DFT results

According to r2SCAN on PBEsol geometries, randomly placed interstitial O atoms in WSi2 (I4/mmm) (5.8 per 100 lattice sites) has an electronic density of states at the Fermi energy, N(EF) of 0.097 states/(eV atom).
According to r2SCAN meta-GGA, an unsupported 1.47-nm-thick nanosheet with (110) faces, made of cubic intermetallic RhAl (Pm-3m, no. 221) (thickness of 7 atomic planes) has an electronic density of states at the Fermi energy, N(EF) of 0.263 states/(eV atom).
According to DFT (PBEsol), an unsupported 0.69-nm-thick nanosheet with (110) faces, made of cubic Pt (Fm-3m, no. 225) (thickness of 5 atomic planes) has an electronic density of states at the Fermi energy, N(EF) of 2.25 states/(eV atom).
According to LDA on PBEsol geometries, anti-site disordering in tetragonal intermetallic Al3Zr (I4/mmm, no. 139) (Al3Zr-type structure, Bragg-Williams order parameter 0.74, 1 for perfect order and 0 for a random alloy) has an electronic density of states at the Fermi energy, N(EF) of 0.41 states/(eV atom) and an E − E_perfect per atom of 0.154 eV atom⁻¹.
According to r2SCAN on PBEsol geometries, randomly placed interstitial O atoms in TiAl (P4/mmm) (2.9 per 100 lattice sites) has an electronic density of states at the Fermi energy, N(EF) of 0.73 states/(eV atom).
According to RPBE on rescaled r2SCAN geometries, a freestanding [2-1-10]-oriented nanowire, 0.48 nm in diameter, of hexagonal tantalum silicide (TaSi2) (P6_222, no. 180) (wire stoichiometry Ta2Si4, 6 atoms in the 1D unit cell) (remark: partly reconstructed from the ideal cut) has a broadened density of states at the Fermi level (EF in the band gap) of 0.229 states/(eV atom).
At the RPBE on rescaled r2SCAN geometries level, a free-standing 0.58 nm diameter [2-1-10] nanowire of Pd2Si (P-62m) (12 atoms per repeat, as Pd8Si4) (remark: partly reconstructed from the ideal cut) shows a broadened density of states at the Fermi level (EF in the band gap) of 0.842 states/(eV atom).
At the r2SCAN on PBEsol geometries level, randomly placed B atoms on Si sites in NiSi (Pnma) (12.0 per 100 lattice sites, or 24% of the Si sites) (remark: a cell changed shape, which a film might not allow) shows an electronic density of states at the Fermi energy, N(EF) of 0.25 states/(eV atom).
According to PBEsol on rescaled r2SCAN geometries, an unsupported 0.72-nm-thick nanosheet with (100) faces, made of cubic intermetallic NiAl (Pm-3m, no. 221) (thickness 5 atomic layers, two Al-terminated surfaces, plus an ordered top-side F adlayer, areal density 6.1 at./nm²) has a N(EF) per atom of the conductor of 0.395 states/(eV atom).
At the r2SCAN on PBEsol geometries level, randomly located nitrogen interstitial defects (N_i) in cubic nickel silicide (NiSi2) (Fm-3m, no. 225) (defect-to-lattice-site ratio 2.9:100) shows an electronic density of states at the Fermi energy, N(EF) of 0.25 states/(eV atom).
According to r2SCAN meta-GGA, an unsupported 1.12-nm-thick nanosheet with (10-10) faces, made of hexagonal molybdenum phosphide (MoP) (P-6m2, no. 187) (8-atomic-layer slab, asymmetric termination, ordered Cl adsorption on the P-terminated top side at a coverage of 9.7 × 10¹⁴ atoms/cm²) has a N(EF) per atom of the conductor of 0.538 states/(eV atom).
At the PBEsol + non-self-consistent spin-orbit coupling on rescaled r2SCAN geometries level, an unsupported 0.98-nm-thick nanosheet with (100) faces, made of cubic intermetallic PtAl (P2_13, no. 198) (8 atomic layers thick, both Al/Pt surface layers 0.92 Å above the subsurface Al/Pt layer as cut) shows an electronic density of states at the Fermi energy, N(EF) of 0.342 states/(eV atom).
According to RPBE on rescaled r2SCAN geometries, a free-standing 0.81 nm diameter [110] nanowire of Rh (Fm-3m) (10 atoms per repeat) (remark: functionals differ widely on its moments) has an electronic density of states at the Fermi energy, N(EF) of 1.84 states/(eV atom).
According to LDA on PBEsol geometries, randomly located nitrogen interstitial defects (N_i) in cubic Mo (Im-3m, no. 229) (defect-to-lattice-site ratio 6.0:100) has an electronic density of states at the Fermi energy, N(EF) of 0.68 states/(eV atom).
According to PBEsol on rescaled r2SCAN geometries, a freestanding [111]-oriented nanowire, 0.42 nm in diameter, of cubic intermetallic Mo3Al (Pm-3n, no. 223) (wire stoichiometry Al2Mo6, 8 atoms in the 1D unit cell) (remark: partly reconstructed from the ideal cut; functionals differ widely on its moments; its moments gain little, and may vanish with more k-points) has an electronic density of states at the Fermi energy, N(EF) of 0.691 states/(eV atom).
According to LDA on PBEsol geometries, amorphous HfAl (melt-quenched) (remark: a learned potential made the glass) has a Fermi-level density of states of 0.70 states/(eV atom) and an energy above the Cmcm crystal of 0.191 eV/atom.